monoclinic HfO₂ (No. 14), titanium–nitrogen complex (Ti_Hf–Nᵢ), spin magnetic moments of 1 and 0 μB in charge states 0 and -1, respectively
functional: HISS
remark: one charge is never the lowest (negative U); such values missed their lab check
reorganization energy in charge state 0, from the optimized geometry of charge state -1: 1.60 eV
dimensionless Huang–Rhys coupling constant S for the defect relaxing in charge state 0 from its charge -1 geometry: 47
1D effective phonon energy ħΩ, charge 0, 0/-1 CCD: 30 meV
reorganization energy in charge state -1, from the optimized geometry of charge state 0: 1.64 eV
dimensionless Huang–Rhys coupling constant S for the defect relaxing in charge state -1 from its charge 0 geometry: 42
1D effective phonon energy ħΩ, charge -1, 0/-1 CCD: 35 meV

initially clean rutile GeO₂(110) with 2.8 adsorbed HF molecules per nm², surface unit cell of 1.07 nm²
functional: r2SCAN+rVV10
remark: sensitive to the slab's thickness
modification-induced vacuum level shift, measured against the potential deep inside the slab: -0.22 eV

amorphous In2O3, O atom (bonded to 4 In; 3.20 Å from the defect) at interstitial H (charge -1; as a hydroxyl; nearest metals In at 2.6 Å, In at 2.7 Å, In at 2.8 Å, In at 2.8 Å and In at 2.9 Å)
functional: r2SCAN
remark: such values missed their lab check; a learned potential made the glass; metals trap two of the electrons, and in HSE06 such forms are almost never as stable as charge +1; includes a lasting rearrangement of the glass
¹⁷O quadrupole coupling C_Q (eQV_zz/h): 1.00 MHz
asymmetry parameter of the nuclear quadrupole interaction: 0.80

reaction SiN(CH3)2* + H* → HN(CH3)2* + Si* on Ni/Si-terminated NiSi(010) (axes b < a < c)
functional: optB88-vdW//rev-vdW-DF2
remark: not checked against measurements
reaction energy E_rxn, non-interacting separate adsorbates: 0.35 eV